Simulation summary

Within r2SCAN+SOC, a neutral In vacancy in AgAu2InSb2 [P-4m2] (24-atom cell) is found to have a density of states within about 0.4 eV of the Fermi level of 0.352 states/eV per atom.
Within mBEEF, Pt4SSe2Te5 [P3m1] is found to have a density of states within about 0.4 eV of the Fermi level of 0.337 states/eV per atom.
Within r2SCAN+SOC, the neutral Ge_i defect in Sc7Ge2Te2 [No. 44] (33-atom simulation cell) is found to have a density of states within about 0.4 eV of the Fermi level of 0.823 states/eV per atom.
Within r²SCAN, the (101) surface plane of MoPt intermetallic [No. 123] (6.8 Å thick film) is found to have a density of states within about 0.2 eV of the Fermi level of 1.075 states/eV per atom.
Within PET-OMat-S (machine-learned potential), Sb substituting for Ta (site 1 of 2) in TaIr [Pmma] (1 in 12) is found to have a substitution energy of 1.7 eV.
Within r²SCAN, the (100) surface plane of cobalt nickel silicide (CoNiSi4) [No. 59] (5.6 Å thick film) is found to have a surface energy of 1.8 J/m2.
The neutral V_Mg defect (next to 8 Mg, 2 Sr and 2 Zn) in SrMg4Zn intermetallic [No. 51] (24-atom simulation cell) was studied in GGA-PBEsol, where its density of states within about 0.4 eV of the Fermi level equals 0.515 states/eV per atom.
FeCoAu4 [Pm] was studied in PBEsol+DMFT, where its largest lasting moment of a d shell in the paramagnet equals 2.714 μB and its largest instantaneous moment of a d shell equals 2.833 μB.
The (10-10) surface plane of Sr2Ag6Sn intermetallic [No. 164] (10.3 Å thick film) was studied in vdW-DF2, where its density of states within about 0.2 eV of the Fermi level equals 0.456 states/eV per atom.
Mg2PtSn intermetallic [No. 194] was studied in AM05, where its volume equals 20 Å³/atom.
Within LDA, the C_N defect in cesium bismuth nitride (CsBiN) [No. 12] (1 out of 8) (remark: doubtful: it includes the strain energy of another functional's geometry) is found to have a substitution energy of 0.6 eV.
Within OFR2, the (100) β′-TiCu4 surface (8.7 Å thick film) is found to have a work function of 4.5 eV.
A sheet of W5S7Se3 was studied in GGA-PBEsol (remark: doubtful), where its ionization energy equals 5.4 eV.
Al substituting for Si in Rh2Si [Pnma] (1 in 8) was studied in HSE06, where its density of states within about 0.4 eV of the Fermi level equals 0.464 states/eV per atom.
The As_S defect in HgCdSTe [No. 160] (1 out of 7) was studied in r²SCAN (remark: doubtful), where its substitution energy equals 1.2 eV.
A neutral N vacancy in Zr6NO2 [Pnnm] (36-atom cell, from the pure elements) was studied in r2SCAN+D3(BJ)-ATM, where its defect formation energy equals 4.0 eV.